Computed values

Compound  Symmetry  Case  Method  Result
tetragonal Al2CTe  P-4m2  -  vdW-DF2  density of states within about 0.4 eV of the Fermi energy 0.174 states/eV per atom
rhombohedral ordered In0.75Ga0.25Sb  R-3m  -  DFT (PBEsol)  heat of formation 0.0 eV atom⁻¹
tetragonal ordered RuAl0.5Ga0.5  P4/mmm  -  DFT-LDA  density of states within about 0.4 eV of the Fermi energy 0.770 states/eV per atom; formation energy referenced to the Pm-3m phases of RuAl and RuGa -4.919 meV atom⁻¹
rhombohedral CaMgSe2  R-3m  -  DFT (PBEsol)  elastic stiffness c13 36.26 GPa; elastic stiffness c33 103.0 GPa; elastic stiffness c44 39.21 GPa; Poisson's ratio (Hill) 0.244; vL (polycrystal) 5.113 km s⁻¹; transverse wave speed cT in a polycrystalline solid 2.977 km s⁻¹
Sr5Se4Te  Immm  +1.2% uniaxial strain along [001]  PET-OMat-S (machine-learned potential)  strain energy Es 0.775 meV atom⁻¹; σ (uniaxial, tension positive) 0.647 GPa
In3Al2As5  R3m  +3% uniaxial strain along [0001]  r2SCAN50  theoretical direct band gap 3.089 eV; strain energy Es 9.102 meV atom⁻¹; σ (uniaxial, tension positive) 3.850 GPa
tetragonal Sc2Au2CdCu  I4/mmm  -  PET-MAD-S 1.6 (machine-learned potential)  heat of formation -0.5 eV atom⁻¹
monoclinic Hg4Zn2SeTe5  Cm  -  HSE06 hybrid DFT  heat of formation -0.4 eV atom⁻¹
tetragonal YRuSi  P4/nmm  -  DFT (PBEsol)  density of states within about 0.2 eV of the Fermi energy 0.669 states/eV per atom; isotropic shear modulus μ (Hill approximation) 62.69 GPa; VRH Young's modulus 158.8 GPa; elastic stiffness c11 219.3 GPa; elastic stiffness c12 76.18 GPa; elastic stiffness c13 72.84 GPa
rhombohedral ordered AgCa0.5Sr0.5Cl3  R3  -  HSE06+BSE  binding energy of the first direct exciton 0.926 eV; n_BSE(589 nm) 1.869
CaMg6La  P-6m2  -  r2SCAN meta-GGA  heat of formation -0.1 eV atom⁻¹
tetragonal Hf2NbAl  P4/mmm  -  MACE-MPA-0 (machine-learned potential)  heat of formation -0.2 eV atom⁻¹